Calculations on Zr at the Rh(111)/β-Si<sub>3</sub>N<sub>4</sub>(0001) coincidence interface (one solute atom per 1.56 nm², matched at 25:3 surface cells, rotated by 30°, Si3N4 strained by 2% and 2%) with r2SCAN meta-GGA (remark: not checked against measurements; an idealized interface, with no sites tried inside the Si3N4; the host has moments that may be an artifact; the fracture surfaces are metastable; includes a transfer of charge that parted faces wouldn't have) yield an E<sub>seg</sub>^FS, solute from a bulk substitutional site in Rh to the Si<sub>3</sub>N<sub>4</sub> fracture surface (negative = binding) of 0.02 eV.

With r²SCAN+rVV10, we obtain for the Rh(111)/double-layer graphene coincidence interface containing Ni (one solute atom per 0.81 nm², matched at 13:16 surface cells, rotated by 13.9°, graphene strained by -1.6% and -1.6%) (remark: not checked against measurements; an idealized interface, with no sites tried inside the graphene; the host has moments that may be an artifact) a free-surface segregation energy from a substitutional site in bulk Rh (negative if bound) (solute on the graphene fracture surface) of 3.54 eV.